First-principles data

| crystal | system | theory | remark | O K-edge XANES onset energy at σ = 0.25 Mb [eV] | center of mass of the O K-edge XAS spectrum between 528 and 548 eV [eV] | position of the 1st of 4 absorption peaks at the O K edge [eV] | photon energy of O K-edge absorption peak 2 of 4 [eV] | hν at O K-edge XAS peak 3 of 4 [eV] | oxygen K-edge absorption peak energy (4th of 4 peaks) [eV] |
|---|---|---|---|---|---|---|---|---|---|
| a-InGaZnO₄ (cooling rate 3 K/ps) | O atom (neighbours Zn at 1.96 Å (which has 5 O), Zn at 2.01 Å (4 O), Zn at 2.09 Å (4 O), In at 2.13 Å (5 O)), defect-free, quenched sample 7, 1 eV broadening, energy scale calibrated to ZnO's measured peak | r2SCAN with a full core hole | such values missed their lab check; a learned potential made the glass | 532.09 | 538.37 | 534.4 | 537.7 | 540.3 | 545.7 |